Computed values

Within HSE06+D3(BJ), trigonal Sn3GeS2Se6 in P3m1 (under uniaxial strain of +2.4% in the [1-100] direction, other dimensions fixed) is found to have a computed energy band gap of 0.66 eV.
Within LDA, monoclinic ZnCd2STe2 in Cm is found to have a computed energy band gap of 0.44 eV.
Within HISS, cubic AlCu2Ti in F-43m (constrained to the TiCu2Ga lattice) is found to have a computed energy band gap of 0.00 eV.
Within HSEsol, ZrSi in Fm-3m is found to have a computed energy band gap of 0.00 eV. Measurements on ZrSi (B27, Pnma) find a band gap of 0 eV (metallic, no gap).
hexagonal AlZnNb4N2 in P-6m2 was studied in PBEsol+DMFT, where its computed energy band gap equals 0.00 eV.
tetragonal MgLiRbS2 in I-4m2 (constrained to the KLiMgS2 lattice) was studied in HSE06, where its computed energy band gap equals 4.40 eV.
NiSnSb in Pmn21 was studied in HSE06, where its computed energy band gap equals 0.00 eV.
Within HSE06, Tl3TeBr in C2/m (-1.5% biaxial strain in the (100) plane) is found to have a computed energy band gap of 0.96 eV.